According to r²SCAN, ordered In0.5Al0.5B2N3 (P3m1) has a formation energy per atom of -0.59 eV atom⁻¹.
According to r²SCAN+D3(BJ), Al2N2Ti3V (P3m1) has a formation energy per atom of -1.22 eV atom⁻¹.
At the PBEsol level, ordered NaSn0.5Ge0.5F2Br (Pm) (remark: doubtful) shows an electron effective mass m* of 0.74 m₀.
At the optPBE-vdW level, a neutral Ta-on-Co antisite in TaCo (P63/mmc) (36-atom cell) shows a DOS near EF (about ±0.4 eV) of 1.100 states/eV per atom.
According to PET-MAD-S 1.6 (machine-learned potential), a neutral Sc vacancy (site 2 of 3) in Sc5TiAs6 (C2/m) (36-atom cell, from the pure elements) has an energy of formation of 3.97 eV.
According to HSE06, the (110) surface of Mn2Au3Al (P4mm) (7.1 Å film) has a computed band gap of 0.00 eV.
At the r²SCAN level, the Fe_Al defect in alpha-Al2O3 (R-3c) (1 in 16) (remark: doubtful: two programs disagree under PBEsol) shows an energy of substitution of 4.74 eV.
According to r²SCAN, As substituting for Se (next to 4 Zn) in CdZn7S6Se2 (P1) (1 in 4) has an a of 3.858 Å, a b of 6.784 Å, a c of 13.41 Å, an average distance from the impurity site to the 4 nearest atoms of 2.404 Å and a change in average atomic volume of -0.136 %.
At the r²SCAN+SOC level, the Cd_Zn defect in AuGa2Sc4Zn (R-3m) (1 in 4) shows an energy of substitution of 0.26 eV.
According to r²SCAN, the Ta_Hf defect in Co7Ge6Hf4 (Im-3m) (1 in 8) has an a of 7.763 Å, an average distance from the impurity site to the 12 nearest atoms of 2.742 Å and a change in average atomic volume of -0.609 %.
According to HSE06+D3, a sheet of HfPt3Se8 (C2/m) (2 layers) has a mean nearest-neighbour distance of 2.512 Å, a separation of the outermost nuclei along the surface normal of 9.326 Å and a mean interlayer distance of 5.826 Å.
At the PBEsol level, the V_P (q = 0) defect (7-fold site) in Cu2Mg3P4Zn2 (P-3m1) (33-atom cell, from the pure elements) shows an energy of formation of 2.09 eV.
At the r²SCAN level, a (10-11)-oriented film of IrPd2Sn4 (about 11 Å thick (on the ordered crystal's own axes)) shows a computed band gap of 0.00 eV.
According to vdW-DF3-opt1, the (101) surface of Ga4HfV2 (I4/mmm) (12.0 Å film) (remark: doubtful: it includes the strain energy of another functional's geometry) has a specific surface energy of 1.74 J/m^2.
At the LDA level, AuCu3Pd2Pt2 (Fmmm) shows a DOS near EF (about ±0.4 eV) of 0.866 states/eV per atom.
At the r²SCAN level, ordered SrPdSi1.5Ge1.5 (C2) shows a formation energy per atom of -0.54 eV atom⁻¹.
According to optB88-vdW, the Ir_Co defect in AsCoFe (P31m) (1 in 9) has a DOS near EF (about ±0.4 eV) of 0.925 states/eV per atom, a spin polarisation in the vicinity of the Fermi level of -57.13 %, a cell spin magnetic moment of 19.72 μ_B and a maximum local spin moment of 2.195 μ_B.
At the vdW-DF-cx+SOC level, the (110) surface of TiCrIrZn (F-43m) (4.3 Å film) shows a DOS near EF (about ±0.2 eV) of 0.832 states/eV per atom, a maximum local spin moment of 3.069 μ_B and a magnitude of the largest atomic orbital magnetic moment of 0.029 μ_B.
According to SCAN, the (100) surface of C54 Al2Ru (8.2 Å film) (remark: doubtful: it includes the strain energy of another functional's geometry) has a specific surface energy of 2.64 J/m^2.
At the r²SCAN+D3(BJ) level, a nanosheet of S6Sn2V (R-3) (1 layer) (remark: doubtful) shows a vacuum work function of 6.29 eV.
According to PBEsol, Hg2MgTe3 (Imm2) has a lowest zone-center optical phonon frequency (negative if imaginary) of 23.59 cm^-1.
At the DD-RSH-CAM level, orthorhombic perovskite AlO3Sc shows a computed width of the largest electronic gap close to EF of 8.499 eV and a computed energy gap between occupied and unoccupied states of 8.499 eV.
According to GAM, Ba2SnO4 (Ama2) (remark: doubtful: it includes the strain energy of another functional's geometry) has a formation energy per atom of -2.03 eV atom⁻¹.
At the r²SCAN level, Ru substituting for Fe in CoFe (P-6m2) (1 in 18) shows a DOS near EF (about ±0.4 eV) of 0.988 states/eV per atom, a spin polarisation in the vicinity of the Fermi level of -70.37 % and a maximum local spin moment of 2.828 μ_B.